{"compound": "reaction Hf(NH3)Cp2Cl* → HfCp2Cl* + NH3* on Hf/N-terminated HfN(100)", "method": "harmonic transition-state theory on RPBE//rev-vdW-DF2", "lg(k_fwd/s⁻¹) at 200 °C": 5.5, "lg(k_fwd/s⁻¹) at 300 °C": 6.9, "lg(k_fwd/s⁻¹) at 400 °C": 7.9, "log10 kb (s⁻¹ per site, unit coverages) at 300 °C": 1.6}
{"compound": "niobium mononitride (NbN)", "space_group": "Fm-3m", "system": "pure shear stress on the (001) plane in the [100] direction", "method": "RPBE", "remark": "the same calculation in r2SCAN missed its lab check; in r2SCAN the structure is unstable, or nearly so, even before it's strained; earlier instabilities weren't tested", "ideal shear strength τ_max (first peak of true stress vs. strain) [GPa]": 7.00}
{"compound": "cubic indium sesquioxide", "system": "phosphorus substituting for oxygen (P_O), charge +2, spin 1/2, about C1 symmetry, nucleus: O with 4 In at 2.13 to 2.24 Å, 3.55 Å from the atom with the most spin", "method": "r2SCAN on HSE06 geometries", "remark": "this charge is never the stable one; in a test radical the isotropic part was over 25% off the all-electron value", "isotropic ¹⁷O hyperfine constant A_iso [MHz]": -11.4, "axial component of the ¹⁷O hyperfine tensor, (A∥ − A_iso)/2 [MHz]": -5.60}
{"compound": "rhodium silicide (RhSi)", "space_group": "Pnma", "system": "interstitial phosphorus (P_i) diffusion, in its stable configuration P displaces Si and occupies its site, along [010], where diffusion is fastest, PH3 and H2 partial pressures of 1 bar each, dilute limit assumed, compound formation neglected", "method": "r2SCAN + harmonic transition-state theory", "remark": "not checked against measurements; the lowest interstitial has a host atom off its site, which may take a high barrier to reach; in the undisturbed crystal it would dissolve less, bind to vacancies more strongly and perhaps move faster; one saddle of the network is mostly a move of host atoms, with an assumed prefactor; one hop wasn't confirmed by a DFT saddle, so a barrier may be higher; reaching this path from the most stable site may cost more", "log₁₀ of the permeability Φ (atoms m⁻¹ s⁻¹) at 100 °C": -24.5, "log₁₀ of the permeability Φ (atoms m⁻¹ s⁻¹) at 400 °C": -3.7, "log₁₀ of the permeability Φ (atoms m⁻¹ s⁻¹) at 800 °C": 6.2}
{"compound": "reaction Mo((CH3)3CN)(N(CH3)2)2* → Mo((CH3)3CN)(N(CH3)2)* + N(CH3)2* on Mo/N-terminated β-Mo2N(001)", "method": "optB88-vdW//rev-vdW-DF2", "remark": "this method puts whole depositions too far uphill; the program warned about an electronic state", "reaction energy relative to isolated adsorbed species, without coadsorbate interactions [eV]": -0.05}
{"compound": "copper (Cu)", "space_group": "Fm-3m", "system": "B adatom on the (111) surface, unreconstructed, with the B step (close-packed, with a triangular microfacet), on the vicinal (332) surface with terraces 11.7 Å wide, one B per 7.6 Å of step", "method": "RPBE on rescaled PBEsol geometries", "remark": "the same calculation in r2SCAN+rVV10 missed its lab check", "E_terrace − E_step (total energies at the most stable site of each kind, positive if the step is preferred) [eV]": 0.75, "change in step line energy upon B segregation from the terrace to the step edge [meV/Å]": -96, "log₁₀ of the step/terrace Boltzmann population ratio per site at 25 °C (lowest-energy site of each, dilute limit)": 12.6, "log₁₀ of the step/terrace Boltzmann population ratio per site at 200 °C (lowest-energy site of each, dilute limit)": 7.9, "log₁₀ of the step/terrace Boltzmann population ratio per site at 400 °C (lowest-energy site of each, dilute limit)": 5.6}
{"compound": "fluorinated wz-ZnO(10-10), 11.9 F nm⁻²", "system": "ligand transfer F* + B(NMe2)3 → NMe2* + BF(NMe2)2, which hands NMe2 to a top Zn atom (originally bonded to 4 F and 1 O), cell area 1.34 nm²", "method": "rev-vdW-DF2//r2SCAN+rVV10", "remark": "r2SCAN+rVV10 missed its lab check on barriers; other bonds change too; the path was followed in a higher electronic state; the product has a lower form; the surface is metastable, as it has a lower form", "effective barrier including desorption, defined as the largest rise from any state to a later state [eV]": 1.13}
{"compound": "β-Ga2O3", "space_group": "C2/m", "system": "Ca on Ga's site, charge 0, spin 1/2, on the Ga site with 6 O at a mean 2.00 Å, about C1 symmetry, nucleus: Ga with 6 O at 1.93 to 2.08 Å, 3.51 Å from the atom with the most spin", "method": "HSE06", "CQ(⁶⁹Ga) [MHz]": 8.23, "quadrupolar asymmetry parameter ηQ": 0.30, "integrated spin magnetization in the atom's Voronoi volume [electrons]": -0.001, "l = 1 component of the spin population in the atom's PAW sphere [electrons]": -0.001}
{"compound": "α-cristobalite SiO2(101) with a single-silanol density of 4.9 nm⁻²", "system": "band of the Si-O stretch of O bonded to Hf and Si (mixed with the Hf-O stretch of O bonded to Hf and Si; one mode per cell) at the reacting site before the step Hf-O-H* + SiMe3(NMe2) → Hf-O-SiMe3* + HNMe2 (earlier: HfCl4 binds at O-H and loses Cl as HCl, then H2O replaces the grafted group's Cl with OH, releasing HCl (three times)), simulation cell of 1.6 nm²", "method": "r2SCAN+rVV10", "remark": "not checked against measurements", "out-of-plane IR intensity per cell [km/mol]": 370}
{"compound": "zinc-blende CdS", "space_group": "F-43m", "system": "interstitial Pt, in the growth that favours it most, with chemical potentials relative to the elements of -0.14 eV for Pt", "method": "r2SCAN with HSE06 band edges", "remark": "a lower state may be missing; not checked against measurements", "E_form at the VBM (q = +2) [eV]": 0.59, "E_form at the VBM (q = +1) [eV]": 0.94, "E_form at the VBM (q = 0) [eV]": 1.84, "ΔHf (EF = E_VBM + Eg/2) [eV]": 1.84}
{"compound": "reaction Ru(dmbd)(CO)3* → Ru(CH3C(CH)C(CH2)CH3)(CO)3* + H* on Ru(10-15) precovered with 5.9 CO per nm²", "system": "1.69 nm² cell, dmbd: 2,3-dimethylbutadiene", "method": "r2SCAN+rVV10//rev-vdW-DF2", "remark": "the same calculation in rev-vdW-DF2 missed its lab check on clean surfaces' barriers; any barrier to entering the layer is left out", "apparent activation energy relative to the gas-phase reactant [eV]": -4.41}
{"compound": "wurtzite AlN", "space_group": "P63mc", "system": "C on N's site next to Mg on Al's site, charge -1, spin 1/2, about C3v symmetry, nucleus: N with 4 Al at 1.88 to 1.92 Å, 2.94 Å from the atom with the most spin, mean of 3 alike", "method": "PBEsol on HSE06 geometries", "isotropic ¹⁴N hfcc [MHz]": 5.47, "axial part b of the ¹⁴N hyperfine interaction (A∥ = a_iso + 2b) [MHz]": 2.40, "¹⁴N nuclear quadrupole coupling constant [MHz]": 0.09, "integrated spin magnetization in the atom's Voronoi volume [electrons]": 0.046}
{"compound": "dissociation of adsorbed SiH2I2 into SiHI2* and H* on the Co/Si-terminated (100) surface of CoSi at a Cp precoverage of 1.9 nm⁻²", "system": "A = 1.56 nm²", "method": "harmonic transition-state theory on rev-vdW-DF2", "remark": "this method missed its lab check on clean surfaces' barriers; it may split as it lands", "lg(k_fwd/s⁻¹) at 200 °C": 9.5, "lg(k_fwd/s⁻¹) at 300 °C": 10.2, "lg(k_fwd/s⁻¹) at 400 °C": 10.7}
{"compound": "gallium(III) arsenide (GaAs)", "space_group": "F-43m", "system": "As vacancy at the Ga core of the sessile vacancy-type Frank partial, b = 1/3⟨111⟩, line direction ⟨110⟩, stacking fault on (111), lowest-energy core structure found, one defect per 16.0 Å of dislocation line", "method": "HSE06 on r2SCAN geometries", "remark": "not checked against measurements; includes the potential of a charged line, which depends on the cell", "charge transition level ε(+1/-1) at the dislocation core, relative to the bulk VBM [eV]": 0.23}
{"compound": "solid Cr(C13H14)(CO)3 (C13H14 has SMILES C=CCC1=C(C)Cc2ccccc21)", "system": "crystalline molecular solid, P21/c symmetry, primitive-cell Z = 4", "method": "rev-vdW-DF2", "⟨Cr–C⟩ [angstrom]": 2.100, "smallest intermolecular C–H separation [angstrom]": 2.69, "smallest intermolecular O–H separation [angstrom]": 2.42, "smallest intermolecular C–C separation [angstrom]": 3.38}
{"compound": "Ga-Zn-O in the amorphous phase (Ga:Zn at. ratio 1:1)", "system": "Zn atom (with a share of the trapped electrons; neighbours O at 1.93, 2.08 and 2.11 Å; nearest metal Ga at 2.39 Å; 1.62 Å from the defect) at an O vacancy with one H 2.4 Å away (charge -1; as H on metal; the missing O was bonded to 1 Ga and 2 Zn; the metals nearest to the vacant site are Ga at 1.4 Å, Zn at 1.6 Å, Zn at 1.7 Å, Ga at 3.3 Å and Ga at 3.4 Å)", "method": "r2SCAN ΔSCF", "remark": "not checked against measurements; a learned potential made the glass; metals trap two of the electrons; without the cell's charged background, about 0.2 eV higher per unit of positive charge", "Zn 2p core-level binding energy shift relative to the Zn average in the defect-free film [eV]": 0.37}